Computed values

| compound | space group | theory | remark | magnetization M [μB/atom] |
|---|---|---|---|---|
| MoSeF₉ | P6₃, #173 | r2SCAN+U+rVV10 | the magnetic order is undecided | 0.09 |
| FeHfNS2 | P-1 | r2SCAN+rVV10 | - | 0.00 |
| Ba₄Lu₂O₁₀ | P1̄, #2 | DFT-r2SCAN | - | 0.00 |
| LiBa2Ti5O13 | Cm | r2SCAN+U | the magnetic order is undecided | 0.05 |
| cadmium tin arsenide CdSnAs | P3̄m1, #164 | r2SCAN+rVV10 | - | 0.00 |
| Mn-Fe-Pt compound MnFe₅Pt₂ | P4̄m2, #115 | DFT-r2SCAN | - | 2.37 |
| zinc tungsten oxide Zn₂WO₄ | C222₁, #20 | r2SCAN+U | - | 0.00 |
| Ni6Pd9In | P4/mmm | DFT-r2SCAN | the magnetic order is undecided | 0.48 |
| zinc hafnium tungsten oxide ZnHfWO₆ | P4̄2₁m, #113 | r2SCANh | - | 0.00 |
| RaMn2N2 | I-4m2 | DFT-r2SCAN | - | 0.00 |
| cesium lithium yttrium fluoride Cs₂LiYF₆ | Fm3̄m, #225 | DFT-r2SCAN | - | 0.00 |
| W₂Fe₃MnNaO₁₂ | R3, #146 | r2SCAN+U | - | 0.00 |
| potassium vanadium sulfide KV₄S₈ | P6̄m2, #187 | DFT-r2SCAN | the magnetic order is undecided | 0.00 |
| W-Ni-Cu compound WNi₃Cu₂ | C2/m, #12 | DFT-r2SCAN | - | 0.00 |
| tantalum molybdenum nitride Ta₂MoN₅ | Immm, #71 | DFT-r2SCAN | - | 0.00 |
| Zr2GeN4 | Pbam | DFT-r2SCAN | - | 0.00 |
| zirconium oxide Zr₃O₂ | Amm2, #38 | DFT-r2SCAN | - | 0.00 |
| AlF3 | Pnma | DFT-r2SCAN | - | 0.00 |
| ordered K₀.₅Li₀.₅O | P2₁/m, #11 | DFT-r2SCAN | - | 0.00 |
| lithium platinum scandium oxide LiPt₂ScO₆ | Cmmm, #65 | DFT-r2SCAN | - | 0.00 |
| erbium manganese cobalt boride Er₂Mn₃Co₄B₆ | R3̄m, #166 | DFT-r2SCAN | 4f moments left out; the magnetic order is undecided | 1.08 |
| Nb2MoO6 | P42/n | DFT-r2SCAN | - | 0.00 |
| rubidium zirconium chloride Rb₃Zr₂Cl₉ | P6₃/mmc, #194 | HSEsol | - | 0.00 |
| barium calcium palladium oxide BaCaPd₂O₅ | P2₁/m, #11 | DFT-r2SCAN | - | 0.00 |